amorphous Ga2O3, O atom (bonded to 3 Ga; 2.98 Å from the defect) at an O vacancy (charge +2; the missing O was bonded to 3 Ga; nearest metals Ga at 1.6 Å, Ga at 2.1 Å, Ga at 2.2 Å, Ga at 3.1 Å and Ga at 3.3 Å) by HSE06 on r2SCAN geometries (remark: such values missed their lab check; a learned potential made the glass; includes a lasting rearrangement of the glass) → nuclear quadrupole coupling constant C_Q of ¹⁷O 6.02 MHz
amorphous In-Ga mixed oxide with a molar In-to-Ga ratio of 3:1, O atom (neighbours In at 2.10 Å (which has 5 O), In at 2.18 Å (5 O), In at 2.35 Å (5 O), In at 2.38 Å (5 O); 2.6 Å from the defect) at an O vacancy holding two H (charge 0; as two H on metals; the missing O was bonded to 4 In; nearest metals In at 2.2 Å, In at 2.2 Å, In at 2.2 Å, In at 2.4 Å and In at 3.7 Å) by LAK on r2SCAN geometries (remark: such values missed their lab check; a learned potential made the glass) → nuclear quadrupole coupling constant C_Q of ¹⁷O -1.62 MHz, EFG asymmetry parameter η 0.33
gas-phase oxidative-addition pathway from RhCl(PF3) + SiHCl3 to RhH(SiCl3)Cl(PF3) by PW6B95-D3(BJ)//ωB97X-D3(BJ) (remark: the same calculation in ωB97M-V missed its lab check on transition metals' reaction enthalpies) → enthalpy change of the reaction at 298 K -177.9 kJ/mol
amorphous In-Ga mixed oxide with a molar In-to-Ga ratio of 1:1, O atom (bonded to 4 In; to 3 In without the defect; 3.91 Å from the defect) at an O vacancy (charge +2; the missing O was bonded to 4 In; nearest metals In at 2.1 Å, In at 2.2 Å, In at 2.2 Å, In at 2.2 Å and Ga at 3.4 Å) by r²SCAN (remark: not checked against measurements; a learned potential made the glass; without the cell's charged background, about 0.2 eV higher per unit of positive charge; with the core hole its sign may differ) → ΔE_B(O 1s, initial state) with respect to the pristine-film O average -0.37 eV, initial-state contribution to the O 1s binding energy shift, referenced to the same atom with no defect present -0.02 eV
purple plague in Fm-3m, No. 225, point defect Sb_{Au}, rich limits from the elemental reference phases or the onset of spontaneous vacancy formation, neglecting secondary compound phases by PBEsol on r2SCAN geometries (remark: not checked against measurements) → dissolution energy of Sb from bulk Sb (Au-rich) 2.05 eV, dissolution energy of Sb from bulk Sb (Al-rich) 0.69 eV
amorphous Ga-Zn oxide (Ga:Zn = 5:1), Ga atom (bonded to 4 O; 3.81 Å from the defect) at an O vacancy (charge 0; the missing O was bonded to 2 Ga and 1 Zn; nearest metals Ga at 1.6 Å, Ga at 1.6 Å, Zn at 2.3 Å, Ga at 2.9 Å and Ga at 3.2 Å) by HSE06 on r2SCAN geometries (remark: such values missed their lab check; a learned potential made the glass) → C_Q(⁷¹Ga) 25.7 MHz
Al3Ni2 in P-3m1, No. 164, point defect F_{i}, p(F2) = 1 bar, compound formation neglected by RPBE on rescaled r2SCAN geometries (remark: not checked against measurements; beyond the dilute limit, so only a formal value) → log10 of the equilibrium concentration of dissolved F in atoms per host atom at 100 °C 24.6, log10 of the equilibrium concentration of dissolved F in atoms per host atom at 400 °C 11.9, log10 of the equilibrium concentration of dissolved F in atoms per host atom at 800 °C 6.1
single Mg atom adsorbed at the B step edge (triangular microfacet) of Cu(111) by r2SCAN+rVV10 (remark: this method missed its lab check on barriers) → upper-terrace diffusion barrier (hopping) 0.023 eV, activation energy for adatom hopping along the foot of the step 0.172 eV, step-descent barrier by hopping, from the upper step edge 0.447 eV, Ehrlich–Schwoebel barrier for hopping (step-descent saddle energy minus terrace saddle energy) 0.449 eV, step-down diffusion barrier via atomic exchange, relative to the upper-edge site 0.308 eV, excess energy of the exchange-descent transition state over the terrace-diffusion transition state 0.311 eV
AlTiN2 in I4_1/amd, No. 141, Cl at a vacancy trap on the Al sublattice, Cl coordinated by 6 N, 3 Ti and 1 Al, one Ti atom moved onto a site of Al, vacancy formation energy included, Cl referenced to Cl2 gas, removed Al referenced to elemental Al by r²SCAN (remark: not checked against measurements) → dissolution energy neglecting zero-point vibrations 6.87 eV, zero-point-corrected energy of solution ΔE_sol 6.92 eV
amorphous In-Ga-Zn oxide (In:Ga:Zn = 2:1:3), O atom (of those within 4 Å) whose 1s level changes most at an O vacancy (charge +2) by r2SCAN with half a core hole (remark: such values missed their lab check; a learned potential made the glass; some sites include a lasting rearrangement of the glass) → shift in the O K-edge absorption threshold from that of the same atom with no defect, average of the 3 sites with bonds to 3 indium and 1 zinc atoms -0.26 eV, site-matched ΔE_0 of the O K edge onset relative to the pristine host, averaged over 5 sites bonded to 1 In, 1 Ga and 2 Zn -0.24 eV, shift in the O K-edge absorption threshold from that of the same atom with no defect, average of the 7 sites with bonds to 1 indium and 3 zinc atoms -0.25 eV, change in centroid energy of an atom's O K-edge absorption on introducing the defect, average of 30 sites -0.10 eV, O K-edge XAS center-of-mass shift relative to the same atom with no defect (bottom of the range over 30 sites) -0.64 eV, change in centroid energy of an atom's O K-edge absorption on introducing the defect, highest of 30 sites 0.49 eV
(100) surface of HfF4, ligand transfer F* + AlCl(CH3)2 → CH3* + AlFCl(CH3), which hands CH3 to a top Hf atom (originally bonded to 6 F; already with 2 CH3 in place of as many F), 1.52 nm² surface cell by HSE06-D3(BJ)//r2SCAN+rVV10 (remark: not checked against measurements; other bonds change too; the product has a lower form) → overall reaction energy, separated reactants to separated products 1.69 eV, E_des of the gaseous product 2.21 eV
thermal ALD of CuAl on Al/Cu-terminated η2-CuAl(001) (axes b < c < a) from Cu(hfac)2, then AlH(CH3)2, doses: 10 Pa for 2 s then 100 Pa for 10 s, with 5 s purges, hfac: hexafluoroacetylacetonate by a mean-field microkinetic model on r2SCAN+rVV10//rev-vdW-DF2 (worse than guessing on published processes) (remark: this model missed its lab check; the precursor already loosens a ligand as it lands; the model has no sink for the precursor's carbon, so any that stays limits growth; some by-products' volatility is assumed; saturation is unsure, as dense layers rebuild the surface; the cycles deposit an excess of the co-reactant's metal, with solid Al2O3 favoured; the co-reactant alone keeps depositing its own metal; not yet steady) → net Al growth per cycle at 300 °C 1400 atoms/nm², net Cu growth per cycle at 300 °C 0.00 atoms/nm²
second transition state in the aqueous cleavage of the Nb-N bond of NbO(OH)2-NHNbO(OH)2 (a cluster model of the oxidised surface of a nitride of Nb) by F⁻, 3 further explicit waters, etchant at 1 mol/L, a path on which the metal first binds the new group; at this point: Nb-N breaks by B3LYP-D4/C-PCM → magnitude of the unstable-mode frequency 42 1/cm
gas-phase protolysis SiI(CH3)2(N(CH3)2) + HI → SiI2(CH3)(N(CH3)2) + CH4 by PBE0-D3(BJ)//ωB97X-D3(BJ) (remark: the same calculation in ωB97M-V missed its lab check on activation energies) → activation enthalpy ΔH‡ at 298 K for the singlet pathway from isolated reactants 150.6 kJ/mol
carbon substituting for oxygen together with added hydrogen near the amorphous Al2O3/amorphous InGaZn4O7 interface, distance from interface 1 into the amorphous InGaZn4O7: 6.6 Å by TASK (remark: one site in one model; the glass itself may hold the carrier; the passivant doesn't stay bonded at the defect; includes a wider rearrangement of the stack; an unsure charge correction; its depth differs with its charge; the same calculation in HSE06 missed its lab check) → Fermi level above the amorphous InGaZn4O7 VBM at which charge states +5 and +3 have equal formation energy 1.62 eV
wurtzite aluminum nitride, (O_{N} + Zr_{Al}) complex, charge -1, spin 1/2, about Cs symmetry, nucleus: N with 3 Al at 1.85 to 1.88 Å and 1 Zr at 2.12 Å, 2.12 Å from the atom with the most spin, mean of 2 alike by HSE → ¹⁴N A-tensor eigenvalue of smallest magnitude -1.65 MHz, ¹⁴N HFC principal value A_ii (second largest in magnitude) -1.80 MHz, ¹⁴N hyperfine A-tensor eigenvalue with the largest absolute value 2.62 MHz, core-polarization correction to the ¹⁴N Fermi-contact hyperfine coupling -0.85 MHz